DFT results

When a P atom occupying a N lattice site in Li8N2Te in I41md (site fraction 1/8) is calculated with r2SCAN+rVV10, the ΔE_sub is -0.28 eV.
When Pt substituting for Zn in ZnTe in F-43m (1 in 16) is calculated with r²SCAN, the ΔE_sub is 2.17 eV.
We ran r²SCAN on a C atom occupying a N lattice site (site 2 of 2) in ZrSc5N6 in C2/m (site fraction 1/18) and found that its ΔE_sub is 2.76 eV.
When a Fe atom occupying an In lattice site in Cu3Au-type InPt3 (site fraction 1/8) is calculated with LDA (remark: doubtful: it includes the strain energy of another functional's geometry), the ΔE_sub is 2.43 eV.
When a Ca atom occupying an Y lattice site in Ru2YCP in C2/c (site fraction 1/6) is calculated with GGA-PBEsol, the ΔE_sub is 1.07 eV.
When an Al atom occupying a Zn lattice site (site 1 of 3) in zinc selenide in R3m (site fraction 1/12) is calculated with PET-OMat-S (machine-learned potential), the ΔE_sub is 0.60 eV.
When an Er atom occupying a La lattice site in tetragonal lanthanum vanadate (site fraction 1/6) is calculated with r²SCAN, the ΔE_sub is 0.27 eV.
When La substituting for Sr in SrCuBi in P4/nmm (1 in 8) is calculated with WC (remark: doubtful: it includes the strain energy of another functional's geometry), the ΔE_sub is 0.16 eV.
We ran GGA-PBEsol on a Pt atom occupying a Ni lattice site (site 3 of 3) in Ni5Mo in Cmmm (site fraction 1/30) and found that its ΔE_sub is -0.35 eV.
We ran r²SCAN on a Pt atom occupying a Ti lattice site in antiferrodistortive strontium titanate (site fraction 1/8) and found that its ΔE_sub is 8.49 eV.
We ran GAM on Ir substituting for Co in Co2NiGa3 in P4/mmm (1 in 8) (remark: doubtful: it includes the strain energy of another functional's geometry) and found that its ΔE_sub is -0.35 eV.
We ran r²SCAN on a Be atom occupying a Mg lattice site in Pt3MgO6 in Cmmm (site fraction 1/4) and found that its ΔE_sub is 2.28 eV.
When a Pt atom occupying a Si lattice site in 3C-silicon carbide (site fraction 1/16) is calculated with r2SCAN+rVV10 (remark: doubtful: it includes the strain energy of another functional's geometry), the ΔE_sub is 5.39 eV.
We ran HSE06 on Y substituting for Sr (9-fold site) in Sr5Ag2Zn in Fmmm (1 in 20) and found that its ΔE_sub is 0.49 eV.
We ran r²SCAN on a Se atom occupying a Te lattice site in A15 Nb3Te (site fraction 1/8) and found that its ΔE_sub is 0.18 eV.
We ran GGA-PBEsol on a Lu atom occupying a Sc lattice site in wolframite-type scandium tantalate in P2/c (site fraction 1/4) and found that its ΔE_sub is -0.02 eV.
When a Co atom occupying a Bi lattice site in TaBiBa2O6 in R-3 (site fraction 1/4) is calculated with r2SCAN+rVV10 (remark: doubtful), the ΔE_sub is 0.85 eV.
When an Ag atom occupying a Cd lattice site in Zn3CdO4 in Pmn21 (site fraction 1/4) is calculated with PET-OMat-S (machine-learned potential), the ΔE_sub is 2.62 eV.
When a Cl atom occupying a N lattice site (next to 6 Hf) in ZrHf3CN2 in R3m (site fraction 1/8) is calculated with LDA (remark: doubtful: it includes the strain energy of another functional's geometry), the ΔE_sub is 3.71 eV.
When an Ir atom occupying a Cu lattice site in Al3Cu2 in P-3m1 (site fraction 1/12) is calculated with MACE-MPA-0 (machine-learned potential), the ΔE_sub is -2.28 eV.
When Co substituting for Fe (next to 4 Hf and 4 Zr) in Hf3ZrFe4 in P4/mmm (1 in 16) is calculated with MACE-MPA-0 (machine-learned potential), the ΔE_sub is -0.27 eV.
When an Ag atom occupying a Cu lattice site in GaHg2CuTe4 in I-42m (site fraction 1/4) is calculated with r²SCAN, the ΔE_sub is -0.01 eV.
When In substituting for Si in TiPdSi in Pnma (1 in 8) is calculated with HSE06 (remark: doubtful: it includes the strain energy of another functional's geometry), the ΔE_sub is 2.44 eV.
When Pt substituting for Ir in Mo2Ir3Rh3 in P-6m2 (1 in 9) is calculated with AM05 (remark: doubtful: it includes the strain energy of another functional's geometry), the ΔE_sub is 0.19 eV.
When a Hf atom occupying a Ta lattice site in Al4Ta2Sc in I4/mmm (site fraction 1/8) is calculated with vdW-DF (remark: doubtful: it includes the strain energy of another functional's geometry), the ΔE_sub is 0.07 eV.
We ran GGA-PBEsol on a Ni atom occupying a Co lattice site in CoSi4 in P3121 (site fraction 1/6) and found that its ΔE_sub is 0.64 eV.
We ran GGA-PBEsol on a P atom occupying a Ga lattice site in chalcopyrite copper gallium sulfide (site fraction 1/8) and found that its ΔE_sub is 2.91 eV.
We ran MACE-MPA-0 (machine-learned potential) on a Mo atom occupying a W lattice site in beta-tungsten monoboride (site fraction 1/14) and found that its ΔE_sub is -0.32 eV.
When a Cl atom occupying a S lattice site (3-fold site) in TlMo6S8 in R-3 (site fraction 1/16) is calculated with GGA-PBEsol, the ΔE_sub is -0.26 eV.
When Si substituting for As in Ta4C2SbAs in P-6m2 (1 in 4) is calculated with HSE06, the ΔE_sub is 0.53 eV.
When Re substituting for Cd in wurtzite CdS in P63mc (1 in 18) is calculated with PET-OMat-S (machine-learned potential), the ΔE_sub is 4.16 eV.
When Ca substituting for Ta in Ba2LaTaO6 in R-3 (1 in 4) is calculated with r²SCAN, the ΔE_sub is 9.03 eV.